{"compound": "monoclinic zirconia", "space_group": "P21/c, no. 14", "system": "vacancy–titanium complex (Va_O–Ti_Zr), charge -1, spin 1/2, on the O site with 3 Zr at a mean 2.09 Å, about C1 symmetry, nucleus: Zr with 6 O at 2.04 to 2.29 Å, 3.85 Å from the atom with the most spin", "method": "DD-PBE0 on HSE06 geometries", "Voronoi atomic spin population ρ [electrons]": -0.104}
{"compound": "ferroelectric orthorhombic hafnium oxide", "system": "nitrogen–magnesium complex (N_O–Mg_Hf), charge +2, spin 1/2, on the O site with 3 Hf at a mean 2.10 Å, about C1 symmetry, nucleus: Hf with 6 O at 2.05 to 2.22 Å and 1 N at 2.31 Å, 2.31 Å from the atom with the most spin", "method": "PBEsol on HSE06 geometries", "remark": "the electron may be partly the host's own", "Voronoi atomic spin population ρ [electrons]": 0.011}
{"compound": "4H-silicon carbide", "space_group": "P63mc, no. 186", "system": "scandium–magnesium complex (Sc_Si–Mg_Si), 4H polytype, charge 0, spin 3/2, on the hexagonal site of Si and the quasi-cubic site of Si, about Cs symmetry, nucleus: Sc with 4 C at 2.10 to 2.15 Å, part of the defect, 2.1 Å from the atom with the most spin", "method": "HSE06", "remark": "the ground state is unsure", "Voronoi atomic spin population ρ [electrons]": 0.068, "local s-channel spin population (PAW-sphere projection) [electrons]": 0.003, "integrated p spin density inside the atomic PAW sphere [electrons]": 0.021, "integrated d spin density inside the atomic PAW sphere [electrons]": 0.068}
{"compound": "A-lanthanum oxide", "system": "yttrium–strontium complex (Y_La–Sr_La), charge 0, spin 1/2, about C1 symmetry, nucleus: La with 7 O at 2.36 to 2.73 Å, 2.66 Å from the atom with the most spin", "method": "HSE06", "remark": "a lower, rearranged state exists", "Voronoi atomic spin population ρ [electrons]": -0.007, "integrated p spin density inside the atomic PAW sphere [electrons]": -0.001, "integrated d spin density inside the atomic PAW sphere [electrons]": -0.003, "f component of the site's PAW-sphere spin magnetisation [electrons]": -0.001}